Within HISS, TiTa₃C₂ [P3m1] is found to have a lowest optical phonon at the zone centre (negative if imaginary) of 65.30 cm⁻¹. NiSbAs [Pmn2₁] was studied in hybrid DFT (HSE06), where its volume equals 18.3 Å³ per atom. HfTiS₄ [P2/m] was studied in HSE06+D3, where its mean distance from Ti to its 6 nearest neighbours equals 2.431 Å. β-indium(I) chloride was studied in DFT (LDA), where its calculated smallest direct gap equals 0.863 eV.